r2SCAN+U+rVV10 shifted to the HSE06 gap gives Br8Fe2Li (P-1) a computed energy difference ΔE (absorption onset minus band gap) of 0.02 eV, an absorption threshold for vertical transitions at α = 10 μm⁻¹ of 1.47 eV, a direct contribution to the absorption coefficient at 589 nm of 6.2 per μm and a theoretical maximum power conversion efficiency of a 0.5 μm thick solar cell from direct absorption of 32.9 %.
r2SCAN+rVV10 shifted to the HSE06 gap gives BaLiPuS3 (P21/m) a computed energy difference ΔE (absorption onset minus band gap) of 0.32 eV, an absorption threshold for vertical transitions at α = 10 μm⁻¹ of 3.24 eV, a direct contribution to the absorption coefficient at 589 nm of 3.4 per μm and a theoretical maximum power conversion efficiency of a 0.5 μm thick solar cell from direct absorption of 19.3 %.
r2SCAN shifted to the HSE06 gap predicts that Ce5Li5N12Si4 (P-4b2) has a computed energy difference ΔE (absorption onset minus band gap) of 0.02 eV, an absorption threshold for vertical transitions at α = 10 μm⁻¹ of 2.49 eV, a direct contribution to the absorption coefficient at 589 nm of 0.00 per μm and a theoretical maximum power conversion efficiency of a 0.5 μm thick solar cell from direct absorption of 14.7 %.